crystal; case; theory; remark; result
4H-SiC; Al(Si)–Be(Si) pair; r2SCAN; -; ΔE relative to the closest pair (lowest found, q = -3, d = 4.36 Å) -0.35 eV
langasite-type NbAl3Ca3Si2O14; F(O), 2d site at (1/3, 2/3, 0.78), at the chemical potential limit minimizing the defect formation energy; r²SCAN with HSE06 band edges; further charges may be stable; defect formation energy with EF halfway between the VBM and CBM -0.27 eV